Calculated properties

- HfTiN₂ in P3̄m1: PBEsol (remark: without LO-TO splitting) highest optical phonon frequency at Γ 686 1/cm
- Zn3Se2Te in P3m1: Stillinger-Weber (force field) (remark: without LO-TO splitting) highest optical phonon frequency at Γ 323 1/cm
- LiAuTe₂ in P3m1: SevenNet-l3i5 (machine-learned potential) lowest zone-center optical phonon frequency (negative if imaginary) 11.63 1/cm
- TiMg₂ in P6/mmm: HSE06 elastic constant C44 36.50 GPa, Voigt-Reuss-Hill Poisson ratio ν_VRH 0.228, longitudinal sound velocity vl (polycrystalline) 6.688 km s⁻¹, polycrystalline transverse sound velocity 3.969 km s⁻¹, θD from elastic constants 481.6 K